Calculated properties

We ran DD-r2SCANH with spin-orbit coupling on tetragonal CdBeO2 (space group I-42d) and found that its DD-r2SCANH minimum direct gap minus fundamental gap is 0.09 eV. We ran DD-r2SCANH with spin-orbit coupling on trigonal Ca4Sb2O9 (space group P-3c1) and found that its DD-r2SCANH minimum direct gap minus fundamental gap is 0.06 eV. When tetragonal SrBe2N2 (space group I4/mcm) is calculated with DD-r2SCANH with spin-orbit coupling, the DD-r2SCANH minimum direct gap minus fundamental gap is 0.12 eV. We ran DD-r2SCANH with spin-orbit coupling on tetragonal AgZn2GaSe4 (space group I-42m) and found that its DD-r2SCANH minimum direct gap minus fundamental gap is 0.00 eV. We ran DD-r2SCANH with spin-orbit coupling on orthorhombic Cd4Se3S (space group Pmm2) and found that its DD-r2SCANH minimum direct gap minus fundamental gap is 0.00 eV. When epsilon-GaTe (space group P-6m2) is calculated with DD-r2SCANH with spin-orbit coupling, the DD-r2SCANH minimum direct gap minus fundamental gap is 0.31 eV. We ran DD-r2SCANH with spin-orbit coupling on cubic Zr3GeO8 (space group P-43m) and found that its DD-r2SCANH minimum direct gap minus fundamental gap is 0.03 eV. We ran DD-r2SCANH with spin-orbit coupling on tetragonal YBi(AsO4)2 (space group I-4m2) and found that its DD-r2SCANH minimum direct gap minus fundamental gap is 0.07 eV. We ran DD-r2SCANH with spin-orbit coupling on orthorhombic Sr3AlSb3 (space group Cmce) and found that its DD-r2SCANH minimum direct gap minus fundamental gap is 0.00 eV. We ran DD-r2SCANH with spin-orbit coupling on Na2Bi4O7 (space group P-1) and found that its DD-r2SCANH minimum direct gap minus fundamental gap is 0.11 eV. We ran DD-r2SCANH with spin-orbit coupling on ZrSnO4 (space group P2/c) and found that its DD-r2SCANH minimum direct gap minus fundamental gap is 0.18 eV. We ran DD-r2SCANH with spin-orbit coupling on brownmillerite Ba2In2O5 and found that its DD-r2SCANH minimum direct gap minus fundamental gap is 0.00 eV. We ran DD-r2SCANH with spin-orbit coupling on tetragonal HfSi2O6 (space group P42/mnm) and found that its DD-r2SCANH minimum direct gap minus fundamental gap is 0.00 eV. We ran DD-r2SCANH with spin-orbit coupling on RbCuO2 (space group Cmcm) and found that its DD-r2SCANH minimum direct gap minus fundamental gap is 0.37 eV. We ran DD-r2SCANH on cubic CaF2 and found that its DD-r2SCANH minimum direct gap minus fundamental gap is 0.28 eV. We ran DD-r2SCANH with spin-orbit coupling on BaTa2O6 (space group Pbam) and found that its DD-r2SCANH minimum direct gap minus fundamental gap is 0.60 eV.